DFT-r2SCAN gives Ca2Al3InO8 (space group Pm) a mean distance from Al to its 6 nearest neighbours of 1.942 Å and a mean distance from In to its 6 nearest neighbours of 2.115 Å.
DFT-HSE06 gives GaSc2AlN4 (space group Cm) a mean distance from Al to its 6 nearest neighbours of 2.106 Å and a mean distance from Sc to its 6 nearest neighbours of 2.193 Å.
DFT-PBEsol predicts that In3Al2GaP6 (space group C2/m) has a mean distance from Al to its 6 nearest neighbours of 2.532 Å and a mean distance from Ga to its 6 nearest neighbours of 2.559 Å.
DFT-PBEsol predicts that Au3Al2GaSe6 (space group C2/m) has a mean distance from Al to its 6 nearest neighbours of 2.540 Å and a mean distance from Ga to its 6 nearest neighbours of 2.573 Å.